| compound | space group | system | functional | density of states within about 0.4 eV of the Fermi level [states/eV per atom] |
|---|---|---|---|---|
| In4AgAu15 | P4/mmm, #123 | In-site Sn (SnIn) (site 2 of 2), substitution level 1/8 | SG4 | 0.324 |